Computed values

CdBa$_2$B$_2$O$_6$ (C2/m) by PBEsol (remark: without LO-TO splitting) → maximum zone-center phonon frequency (no LO-TO splitting) 1219 cm^-1
HgAu5Cu2 (I4/mmm) by r²SCAN → E$_{form}$ 0.02 eV atom⁻¹